Computed values

With PBEsol, we obtain for monoclinic yttrium bismuth oxide (Y3Bi5O4) (space group No. 5) (remark: without LO-TO splitting) a top zone-centre optical mode of 663 1/cm.
With mBEEF, we obtain for rhombohedral intermetallic CuInAu2Sn2 (space group No. 160) (on the lattice of AgInAu2Sn2) a density of electronic states g(E) within roughly 0.2 eV on either side of the Fermi level of 0.329 states/eV per atom.